compound & space group & system & theory & remark & result & measured \\
\hline
tetragonal Pt2MnZr & I-4m2 & ferromagnetic alignment & AM05 & - & near-Fermi-level density of states (DOS, window half-width ≈ 0.4 eV) 0.524 states/eV per atom; spin polarisation of the electronic states near the Fermi level -43.24 %; max. atomic spin moment ms 3.346 μ_B & - \\
tetragonal SnAg3Pd12 & P4/mmm & - & optB88-vdW & - & near-Fermi-level density of states (DOS, window half-width ≈ 0.4 eV) 0.885 states/eV per atom & - \\
Hf2RuAl3 & P63/mmc & +1.2% uniaxial strain along [11-20] & PBEsol & - & near-Fermi-level density of states (DOS, window half-width ≈ 0.4 eV) 0.761 states/eV per atom; E(ε) − E(0) 1.426 meV/atom; applied uniaxial stress (σ > 0 for tension) 2.353 GPa & - \\
monoclinic Bi2Cu4CoNi5 & Cm & - & PBEsol & - & near-Fermi-level density of states (DOS, window half-width ≈ 0.4 eV) 0.863 states/eV per atom; spin polarisation of the electronic states near the Fermi level -35.29 %; max. atomic spin moment ms 1.673 μ_B & - \\
Zn9Ni2Au & P4/mmm & - & HSE06 & - & near-Fermi-level density of states (DOS, window half-width ≈ 0.4 eV) 0.227 states/eV per atom & - \\
monoclinic Li3Pt3Ca5Sr & Cm & at p = 0.5 GPa & r2SCAN & doubtful: the average over energy may be far from the value at the Fermi level itself, and can even change the other way & near-Fermi-level density of states (DOS, window half-width ≈ 0.4 eV) 0.517 states/eV per atom & - \\
monoclinic ordered W0.5Mo0.5VSe4 & Cm & - & r2SCAN+D3(BJ) & - & near-Fermi-level density of states (DOS, window half-width ≈ 0.4 eV) 0.370 states/eV per atom & - \\
monoclinic Y4GeBiSe2 & P2/m & - & r2SCAN & - & near-Fermi-level density of states (DOS, window half-width ≈ 0.4 eV) 0.269 states/eV per atom & - \\
cubic Pt3Co & Pm-3m & up-up-down-down spin configuration & LDA & - & near-Fermi-level density of states (DOS, window half-width ≈ 0.4 eV) 1.540 states/eV per atom; max. atomic spin moment ms 1.796 μ_B; relative energy vs. the run started with all spins parallel 63.32 meV per Co atom & Pt3Co (Cu3Au type, Pm-3m): ordered moment = 1.64 μB (for Co, atomically ordered) \\
tetragonal Cd2GaZr5 & I4/mcm & - & PBEsol & - & near-Fermi-level density of states (DOS, window half-width ≈ 0.4 eV) 1.204 states/eV per atom & - \\
monoclinic Sn6Ni3CoY & Cm & -3% isotropic strain within the (001) plane & PBEsol & - & near-Fermi-level density of states (DOS, window half-width ≈ 0.4 eV) 0.555 states/eV per atom; E(ε) − E(0) 11.29 meV/atom; mean in-plane stress (negative in compression) -3.191 GPa & - \\
hexagonal ordered TaW0.5Mo0.5Se4 & P-6m2 & - & r2SCAN+D3(BJ) & - & near-Fermi-level density of states (DOS, window half-width ≈ 0.4 eV) 0.348 states/eV per atom & - \\